As measured, CdTe (F-43m) has a Debye temperature of 164 K (from elastic constants). As measured, CdTe (zincblende, F-43m) has a Poisson's ratio of 0.41, a longitudinal speed of sound of 3.4 km/s (300 K) and a transverse speed of sound of 1.7 km/s (300 K). With PET-OMAD-S (machine-learned potential), we obtain for wurtzite CdTe (P6$_3$mc) a single-crystal elastic constant C44 of 11.52 GPa, a VRH Poisson's ratio of 0.354, a polycrystalline longitudinal sound velocity of 3.153 km/s, a polycrystalline shear wave velocity of 1.498 km/s and a Θ$_D$ (elastic) of 154.4 K. With PBEsol, we obtain for Sc$_2$PC$_2$ (I4/mmm) a wavenumber of the lowest-lying optical phonon at the Brillouin zone centre (negative if imaginary) of -245.6 cm⁻¹.